DFT results

At the B2GP-PLYP-D3(BJ)//ωB97X-D3(BJ) level, ScCl3(PH3) → ScCl2(PH3) + Cl (gas phase) (remark: not checked against measurements) shows a BDE at 0 K of 5.40 eV.
According to ωB97M-V//ωB97X-D3(BJ), the I + H dissociation channel of the isolated HI molecule (remark: not checked against measurements) has a BDE at 0 K of 2.92 eV.
At the B2GP-PLYP-D3(BJ)//ωB97X-D3(BJ) level, the gas-phase dissociation SnCl3(OMe) → SnCl2(OMe) + Cl (remark: not checked against measurements) shows a BDE at 0 K of 3.53 eV.
According to PBE0-D3(BJ)//ωB97X-D3(BJ), the unimolecular gas-phase decomposition of WCl5(OH2) to WCl5 + H2O (remark: not checked against measurements) has a BDE at 0 K of 0.59 eV.
At the CCSD(T)//ωB97X-D3(BJ) level, the gas-phase dissociation MgH(OEt) → Mg(OEt) + H (remark: not checked against measurements) shows a BDE at 0 K of 2.97 eV.
At the r2SCAN-D4//ωB97X-D3(BJ) level, the gas-phase dissociation ZrCl4(NCMe) → ZrCl3(NCMe) + Cl (NCMe: acetonitrile) (remark: not checked against measurements) shows a BDE at 0 K of 4.65 eV.
At the B2GP-PLYP-D3(BJ)//ωB97X-D3(BJ) level, the gas-phase dissociation CoCl2(NHMe2) → CoCl(NHMe2) + Cl (remark: not checked against measurements; spin-contaminated) shows a BDE at 0 K of 3.52 eV.
At the PBE0-D3(BJ)//ωB97X-D3(BJ) level, MoCl(OH) → Mo(OH) + Cl (gas phase) (remark: not checked against measurements) shows a BDE at 0 K of 4.20 eV.